{"formula": "diamond cubic Si", "sg": "Fd-3m", "case": "interstitial Si, charge -1, spin 1/2, about C2v symmetry, nucleus: Si with 4 Si at 2.35 to 2.37 Å, 2.95 Å from the atom with the most spin, mean of 4 alike", "xc": "PBEsol on HSE06 geometries", "remark": "probably depends on the cell's size; sensitive to the k-mesh; the isotropic part lacks core polarization", "²⁹Si a_iso [MHz]": -78.8, "²⁹Si anisotropic HFCC A_aniso (A∥ = A_iso + 2A_aniso) [MHz]": -1.69}